compound & space group & system & theory & result \\
\hline
alpha-GeSe & - & Si_Se defect & r2SCAN+rVV10 & Q_Bader(Si), q = +2 0.79 e \\
Ge4SeS3 & P-1, No. 2 & Si_Se defect, an ordered alloy & r2SCAN+rVV10 & Q_Bader(Si), q = +4 1.25 e; Q_Bader(Si), q = +2 0.95 e; Q_Bader(Si), q = +1 0.50 e; Q_Bader(Si), q = 0 0.01 e; Q_Bader(Si), q = -2 -0.11 e \\
InAlP2 & P-4m2 & Si on Al's site & DFT (r2SCAN) & Q_Bader(Si), q = +1 1.99 e \\
luzonite-type AlGa3As4 & - & Si_As defect, an ordered alloy & DFT (r2SCAN) & Q_Bader(Si), q = 0 -0.62 e; Q_Bader(Si), q = -1 -0.73 e \\